Computed values

compound	space group	system	theory	remark	result	observed
ordered Ta<sub>0.25</sub>Nb<sub>0.75</sub>VAl	Pmm2, No. 25	-	r2SCAN meta-GGA	-	mean distance from Nb to its 16 nearest neighbours 3.018 Å	-
Co<sub>3</sub>N	P6<sub>3</sub>22, No. 182	-2.25% biaxial strain in the (11-20) plane	PBEsol+SOC	-	density of states within about 0.2 eV of the Fermi level 1.210 states/eV per atom; largest spin moment on one atom 0.797 μB; largest orbital moment on one atom, in size 0.026 μB	-
orthorhombic BaSi<sub>2</sub>	-	-0.8% biaxial strain in the (010) plane	DFT (PBEsol)	-	theoretical band gap 0.60 eV	unstrained BaSi2 (Pnma): band gap 1.3 eV
HfSe	P-6m2, No. 187	-	HSE06 hybrid DFT	doubtful: it includes the strain energy of another functional's geometry	formation energy -1.35 eV/atom	-
Ta<sub>2</sub>V<sub>5</sub>	I4/mmm, No. 139	on the lattice of Ta2Nb5	r2SCAN meta-GGA	-	density of states within about 0.2 eV of the Fermi level 1.856 states/eV per atom	-
Cd<sub>2</sub>SnO<sub>4</sub>	C2/m, No. 12	-	r2SCAN meta-GGA	-	theoretical smallest direct gap 1.108 eV	-
Pt2Co3	R-3m	on the lattice of Pt2Cu3	EAM (force field)	without LO-TO splitting	highest zone-center phonon frequency 276 cm-1	-
MgCo	P4/mmm	-	r2SCAN meta-GGA	-	density 4.795 g/cm³; mean distance to the nearest neighbour 2.699 Å; lattice constant a 2.808 Å; lattice constant c 3.656 Å; mean distance from the Co site to its 14 nearest neighbours 2.867 Å	-
ZrSiC<sub>2</sub>	P3m1, No. 156	-	DFT (PBEsol)	doubtful	hole mass (harmonic mean over directions) 0.355 m_e	-
Zn<sub>2</sub>ZrO<sub>4</sub>	Imma, No. 74	-	PBEsol+U	-	volume 11.8 Å³/atom	-
ZnSnTe2	R-3m	-	LDA+SOC	-	theoretical band gap 0.00 eV	-
Co<sub>5</sub>Al<sub>2</sub>	R-3m, No. 166	-	HSE06 hybrid DFT	-	theoretical band gap 0.00 eV	-
LaAgZn<sub>2</sub>	R-3m, No. 166	-	r²SCAN+SOC	-	density of states within about 0.2 eV of the Fermi level 0.870 states/eV per atom; mean Fermi velocity 4.083 10⁵ m/s	-
Nb4AsP3	Pmm2	-3% biaxial strain in the (001) plane	HSE06 hybrid DFT	without LO-TO splitting	highest zone-center phonon frequency 410 cm-1	-
Hf<sub>2</sub>BSe MAX phase	-	on the lattice of Hf2CSe	DFT (PBEsol)	-	resistivity from phonons at 300 K (in the basal plane) 20.53 μΩ cm; resistivity from phonons at 300 K (along c) 39.61 μΩ cm; electron-phonon coupling constant λ 0.387; electrons' mean free path at 300 K 6.068 nm	-
ordered AlAs<sub>0.5</sub>Sb<sub>0.5</sub>	I-42d, No. 122	-	r2SCAN meta-GGA	doubtful	mean electron effective mass 0.33 m_e	-